First-principles data

Q: What does r²SCAN give for an O atom (bonded to 2 In and 1 Ga; 3.50 Å from the defect) at interstitial H (charge -1; as a hydroxyl; nearest metals Ga at 2.3 Å, In at 2.6 Å, In at 2.7 Å, Ga at 2.7 Å and Ga at 2.7 Å) in amorphous In-Ga-O with In:Ga = 1:1 (remark: such values missed their lab check; a learned potential made the glass; metals trap two of the electrons, and in HSE06 such forms are almost never as stable as charge +1; includes a lasting rearrangement of the glass)?
A: The nuclear quadrupole coupling constant C_Q of ¹⁷O is 4.95 MHz and the quadrupolar asymmetry is 0.11.

Q: What does r²SCAN give for an O atom (bonded to 3 Ga; 3.33 Å from the defect) at an O vacancy (charge +2; the missing O was bonded to 3 Ga; nearest metals Ga at 1.6 Å, Ga at 2.1 Å, Ga at 2.2 Å, Ga at 3.1 Å and Ga at 3.3 Å) in Ga2O3 (amorphous) (remark: such values missed their lab check; a learned potential made the glass; includes a lasting rearrangement of the glass)?
A: The nuclear quadrupole coupling constant C_Q of ¹⁷O is 6.12 MHz and the quadrupolar asymmetry is 0.42.

Q: What does r²SCAN give for an O atom (bonded to 2 In and 2 Ga; 3.36 Å from the defect) at an O vacancy (charge +2; the missing O was bonded to 3 In and 1 Ga; nearest metals In at 2.4 Å, In at 2.5 Å, In at 2.5 Å, Ga at 2.5 Å and Ga at 3.2 Å) in amorphous In-Ga-Zn oxide (In:Ga:Zn = 1:4:1) (remark: such values missed their lab check; a learned potential made the glass; includes a lasting rearrangement of the glass)?
A: The nuclear quadrupole coupling constant C_Q of ¹⁷O is -2.52 MHz and the quadrupolar asymmetry is 0.70.

Q: What does LAK on r2SCAN geometries give for an O atom (bonded to 4 In; 3.15 Å from the defect) at an O vacancy (charge 0; the missing O was bonded to 4 In; nearest metals In at 1.4 Å, In at 2.1 Å, In at 2.2 Å, In at 2.5 Å and In at 3.8 Å) in In-Ga-Zn oxide (amorphous, 10:1:1 metal atomic ratio) (remark: such values missed their lab check; a learned potential made the glass; it may ionize in a larger cell)?
A: The nuclear quadrupole coupling constant C_Q of ¹⁷O is -1.76 MHz.

Task: estimate the LAK on r2SCAN geometries result for an O atom (bonded to 1 In and 3 Zn; 3.81 Å from the defect) at interstitial H (charge -1; as a hydroxyl; nearest metals Zn at 2.6 Å, Zn at 2.6 Å, Zn at 2.6 Å, Ga at 2.7 Å and Zn at 2.7 Å) in amorphous In-Ga-Zn oxide (In:Ga:Zn = 1:3:6) (remark: such values missed their lab check; a learned potential made the glass; metals trap two of the electrons, and in HSE06 such forms are almost never as stable as charge +1; includes a lasting rearrangement of the glass; the sign means little, as η is near 1).
Answer: nuclear quadrupole coupling constant C_Q of ¹⁷O -1.41 MHz

Task: estimate the LAK on r2SCAN geometries result for an O atom (bonded to 3 Ga; 2.80 Å from the defect) at an O vacancy holding two H (charge +2; as one H on metal and a hydroxyl; the missing O was bonded to 2 Ga and 1 Zn; nearest metals Ga at 1.7 Å, Zn at 2.0 Å, Ga at 2.9 Å, Zn at 3.0 Å and Ga at 3.3 Å) in amorphous Ga-Zn-O with Ga:Zn = 1:5 (remark: such values missed their lab check; a learned potential made the glass).
Answer: nuclear quadrupole coupling constant C_Q of ¹⁷O 4.82 MHz

Q: What does r²SCAN give for an O atom (bonded to 2 In and 1 Ga; 2.88 Å from the defect) at an O vacancy (charge 0; the missing O was bonded to 2 In and 1 Ga; nearest metals In at 1.6 Å, Ga at 1.8 Å, In at 2.7 Å, Ga at 3.0 Å and Ga at 3.3 Å) in amorphous In-Ga-O with In:Ga = 1:2 (remark: such values missed their lab check; a learned potential made the glass)?
A: The nuclear quadrupole coupling constant C_Q of ¹⁷O is 5.84 MHz and the quadrupolar asymmetry is 0.33.

Q: What does HSE06 on r2SCAN geometries give for an O atom (bonded to 1 Ga and 2 Zn; 3.84 Å from the defect) at interstitial H (charge +1; as a hydroxyl; nearest metals Zn at 2.4 Å, Ga at 2.4 Å, Ga at 2.5 Å, Zn at 2.6 Å and Ga at 2.7 Å) in amorphous Ga-Zn-O with Ga:Zn = 2:1 (remark: such values missed their lab check; a learned potential made the glass)?
A: The nuclear quadrupole coupling constant C_Q of ¹⁷O is 5.13 MHz.

Task: estimate the LAK on r2SCAN geometries result for an O atom (bonded to 2 In, 1 Ga and 1 Zn at 1.90 to 2.31 Å) in In-Ga-Zn oxide (amorphous, 3:2:1 metal atomic ratio) (melt-quench model no. 8, without defects) (remark: such values missed their lab check; a learned potential made the glass; the sign means little, as η is near 1).
Answer: nuclear quadrupole coupling constant C_Q of ¹⁷O -1.86 MHz

Task: estimate the r²SCAN result for an O atom (bonded to 4 In; 3.27 Å from the defect) at an O vacancy (charge 0; the missing O was bonded to 4 In; nearest metals In at 1.9 Å, In at 2.1 Å, In at 2.3 Å, In at 2.8 Å and In at 3.9 Å) in In2O3 (amorphous) (remark: such values missed their lab check; a learned potential made the glass; the structure isn't a minimum in HSE06; it may ionize in a larger cell).
Answer: nuclear quadrupole coupling constant C_Q of ¹⁷O -2.48 MHz and quadrupolar asymmetry 0.65

Task: estimate the LAK on r2SCAN geometries result for an O atom (bonded to 1 In and 3 Zn; 3.02 Å from the defect) at an O vacancy (charge 0; the missing O was bonded to 1 In and 2 Zn; nearest metals Zn at 1.4 Å, Zn at 1.7 Å, In at 1.9 Å, Zn at 3.4 Å and Zn at 3.5 Å) in amorphous In-Zn-O with In:Zn = 1:1 (remark: such values missed their lab check; a learned potential made the glass).
Answer: nuclear quadrupole coupling constant C_Q of ¹⁷O -2.15 MHz

Task: estimate the r2SCAN with semicore states result for an O atom (bonded to 1 In and 2 Ga at 1.95 to 2.28 Å) in amorphous In-Ga-O with In:Ga = 2:1 (melt-quench model no. 3, without defects) (remark: such values missed their lab check; a learned potential made the glass).
Answer: nuclear quadrupole coupling constant C_Q of ¹⁷O -4.65 MHz

Task: estimate the LAK on r2SCAN geometries result for an O atom (bonded to 3 Ga at 1.80 to 1.92 Å) in amorphous Ga-Zn oxide (Ga:Zn = 5:1) (defect-free, quenched sample 3) (remark: such values missed their lab check; a learned potential made the glass).
Answer: nuclear quadrupole coupling constant C_Q of ¹⁷O 5.08 MHz

Q: What does LAK on r2SCAN geometries give for an O atom (bonded to 3 In; 2.54 Å from the defect) at an O vacancy with one H 2.5 Å away (charge -1; as H on metal; the missing O was bonded to 4 In; the metals nearest to the vacant site are In at 1.9 Å, In at 2.0 Å, In at 2.0 Å, In at 2.4 Å and In at 3.7 Å) in In-Ga-Zn oxide (amorphous, 4:1:1 metal atomic ratio) (remark: such values missed their lab check; a learned potential made the glass; the structure isn't a minimum in HSE06; it may ionize in a larger cell; metals trap two of the electrons, and in HSE06 such forms are almost never as stable as charge +1; includes a lasting rearrangement of the glass)?
A: The nuclear quadrupole coupling constant C_Q of ¹⁷O is 5.13 MHz.

Q: What does r2SCAN with semicore states give for an O atom (bonded to 4 Zn at 1.95 to 2.06 Å) in amorphous Ga-Zn oxide (Ga:Zn = 1:1) (defect-free, quenched sample 7) (remark: such values missed their lab check; a learned potential made the glass)?
A: The nuclear quadrupole coupling constant C_Q of ¹⁷O is -1.39 MHz.

Q: What does LAK on r2SCAN geometries give for an O atom (bonded to 2 Ga and 1 Zn at 1.83 to 1.88 Å) in amorphous Ga-Zn oxide (Ga:Zn = 1:2) (defect-free, quenched sample 5) (remark: such values missed their lab check; a learned potential made the glass)?
A: The nuclear quadrupole coupling constant C_Q of ¹⁷O is 5.31 MHz.